First-principles data

We ran r2SCAN with hybrid band edges on the GaN/amorphous Si0.8Hf0.2O1.22N0.52 interface (remark: a learned potential made the glass; this method failed a lab check: barrier for electrons) and found that its conduction-band offset ΔEc (Si0.8Hf0.2O1.22N0.52 relative to GaN) is 2.654 eV.

We ran r2SCAN+rVV10 with HSE06 band edges on Pm-3m TmAu(110) on I41/a SrMoO4(101) (remark: this method failed a lab check: a barrier's change between two metals on one substrate; 4f levels left out) and found that its Schottky barrier Φn is 0.42 eV and its Schottky barrier Φp is 4.76 eV.

We ran r2SCAN with hybrid band edges on the GaN/amorphous B0.8Al0.2O1.5 interface (remark: a learned potential made the glass; this method failed a lab check: barrier for electrons) and found that its conduction-band offset ΔEc (B0.8Al0.2O1.5 relative to GaN) is 4.449 eV.

When Hf5Si3 on top of 4H-SiC(0001) is calculated with r2SCAN with HSE06 band edges (remark: this method failed its lab check), the Schottky barrier Φn is 0.95 eV and the Schottky barrier Φp is 2.18 eV.

When Mg5Ga2 on top of AlN(000-1) is calculated with r2SCAN with HSE06 band edges (remark: this method failed its lab check), the Schottky barrier Φn is 2.16 eV and the Schottky barrier Φp is 3.45 eV.

When cubic CoAl2O4(100) with a tetragonal MnGa(001) overlayer is calculated with r2SCAN+rVV10 with HSE06 band edges (remark: this method failed a lab check: a barrier's change between two metals on one substrate), the Schottky barrier Φn is 3.35 eV and the Schottky barrier Φp is 1.74 eV.

When a Ni(001) coating on baddeleyite-type ZrO2(111) is calculated with r2SCAN+rVV10 with HSE06 band edges, the Schottky barrier Φn is 1.65 eV. In the lab, Ni on ZrO2 (cubic) shows a Schottky barrier for electrons of 2.04 eV (single crystal, (001) face, yttria-stabilised, about 0.5 monolayer Al at interface, from gap 5.80 eV minus hole barrier, XPS).

When Rh2P on top of CdSe(10-10) is calculated with r2SCAN with HSE06 band edges (remark: this method failed its lab check), the Schottky barrier Φn is 0.11 eV and the Schottky barrier Φp is 1.31 eV.

When Fd-3m ScNi2(100) on Fm-3m RbBr(100) is calculated with r2SCAN+rVV10 with HSE06 band edges (remark: this method failed a lab check: a barrier's change between two metals on one substrate), the Schottky barrier Φn is 0.85 eV and the Schottky barrier Φp is 4.51 eV.

When Ru2Si on top of AlN(000-1) is calculated with r2SCAN with HSE06 band edges (remark: this method failed its lab check), the Schottky barrier Φn is 2.46 eV and the Schottky barrier Φp is 3.15 eV.

We ran r2SCAN with HSE06 band edges on LuSi on top of Si(110), with Ir segregated at the interface (remark: this method failed its lab check) and found that its Schottky barrier Φn is 0.47 eV and its Schottky barrier Φp is 0.65 eV.

When Na on top of AlN(0001) is calculated with r2SCAN with HSE06 band edges (remark: this method failed its lab check), the Schottky barrier Φn is 1.77 eV and the Schottky barrier Φp is 3.84 eV.

When cubic InAs(110) with a cubic LaNi2(110) overlayer is calculated with r2SCAN+rVV10 with HSE06 band edges (remark: this method failed a lab check: a barrier's change between two metals on one substrate), the Schottky barrier Φn is -0.20 eV and the Schottky barrier Φp is 0.49 eV.

We ran r2SCAN with HSE06 band edges on MgGa2 on top of AlGaN2(0001) (remark: this method failed its lab check) and found that its Schottky barrier Φn is 1.93 eV and its Schottky barrier Φp is 2.26 eV.

We ran r2SCAN with HSE06 band edges on Mg3La on GaN(0001) (remark: this method failed its lab check) and found that its Schottky barrier Φn is -0.17 eV and its Schottky barrier Φp is 3.33 eV.

When Gd3Si5 on top of CdZnTe2(001) is calculated with r2SCAN with HSE06 band edges (remark: this method failed a lab check: a barrier's change between two contacts on one III–V crystal; this method failed a lab check: a barrier's change between two nitrides or other such compounds on Si or Ge; 4f levels left out), the Schottky barrier Φn is 0.60 eV and the Schottky barrier Φp is 0.88 eV.

When cubic RbCaF3(110) with a tetragonal CuAl2(211) overlayer is calculated with r2SCAN+rVV10 with HSE06 band edges (remark: this method failed a lab check: a barrier's change between two metals on one substrate), the Schottky barrier Φn is 2.06 eV and the Schottky barrier Φp is 6.66 eV.

We ran r2SCAN+rVV10 with HSE06 band edges on hexagonal SrCuAs(0001) with a cubic Ni(111) overlayer (remark: this method failed a lab check: a barrier's change between two metals on one substrate) and found that its Schottky barrier Φn is 0.76 eV and its Schottky barrier Φp is -0.24 eV.

We ran r2SCAN with HSE06 band edges on HfOs on top of Si(110) (remark: this method failed its lab check) and found that its Schottky barrier Φn is 0.30 eV and its Schottky barrier Φp is 0.82 eV.

We ran HSE on Pt(001) contact on GaN(0001) with Ga replaced by Ge at the interface (1.42×10¹⁴ per cm²) (remark: the cell has a built-in field; a lone dopant may differ; an idealized interface; the same calculation in r2SCAN failed its lab check on Si and Ge) and found that its Schottky barrier height for electrons, φBn is 1.85 eV and its Schottky barrier height for holes is 1.35 eV.

We ran r2SCAN with HSE06 band edges on WC on top of ZnO(10-10) (remark: this method failed its lab check) and found that its Schottky barrier Φn is -0.04 eV and its Schottky barrier Φp is 2.54 eV.

We ran r2SCAN+rVV10 with HSE06 band edges on rhombohedral B6P(0001) with a hexagonal Tm(0001) overlayer (remark: this method failed a lab check: a barrier's change between two metals on one substrate; 4f levels left out) and found that its Schottky barrier Φn is 1.09 eV and its Schottky barrier Φp is 2.11 eV.

We ran r2SCAN+rVV10 with HSE06 band edges on cubic CdSe(111)A with a tetragonal Pa(110) overlayer (remark: this method failed a lab check: a barrier's change between two metals on one substrate) and found that its Schottky barrier Φn is 0.07 eV and its Schottky barrier Φp is 1.32 eV.

When ZrZn2 on top of 3C-SiC(100) is calculated with r2SCAN with HSE06 band edges (remark: this method failed its lab check), the Schottky barrier Φn is 0.59 eV and the Schottky barrier Φp is 1.63 eV.

When Pd(111) on LiF(110) (rock salt structure) is calculated with r2SCAN+rVV10 with HSE06 band edges, the Schottky barrier Φn is 6.66 eV.

We ran r2SCAN with HSE06 band edges on Ti2Ga on top of AlN(0001) (remark: this method failed its lab check) and found that its Schottky barrier Φn is 2.41 eV and its Schottky barrier Φp is 3.20 eV.

When Sc5Si3 on top of Si(110), with Te segregated at the interface is calculated with r2SCAN with HSE06 band edges (remark: this method failed its lab check), the Schottky barrier Φn is 0.17 eV and the Schottky barrier Φp is 0.95 eV.

When orthorhombic Zn2SnO4(101) [spinel (111)] with a monoclinic Pt6Si5(001) overlayer is calculated with r2SCAN+rVV10 with HSE06 band edges (remark: this method failed a lab check: a barrier's change between two metals on one substrate), the Schottky barrier Φn is 0.32 eV and the Schottky barrier Φp is 2.50 eV.

We ran r2SCAN with HSE06 band edges on WC on β-Ga2O3(010) (remark: this method failed its lab check) and found that its Schottky barrier Φn is 0.35 eV and its Schottky barrier Φp is 3.83 eV.

When amorphous MgO on monolayer MoTe2 is calculated with r2SCAN with hybrid band edges (remark: a learned potential made the glass; this method failed its lab check), the conduction-band offset ΔEc (MgO relative to MoTe2) is 2.377 eV and the valence-band offset ΔEv (barrier for holes) is 1.91 eV.

We ran r2SCAN with HSE06 band edges on GdSi on top of Si(110) (remark: this method failed its lab check; 4f levels left out) and found that its Schottky barrier Φn is 0.47 eV and its Schottky barrier Φp is 0.65 eV.

When a Rh(001) coating on LiCl(110) is calculated with r2SCAN+rVV10 with HSE06 band edges, the Schottky barrier Φn is 3.87 eV.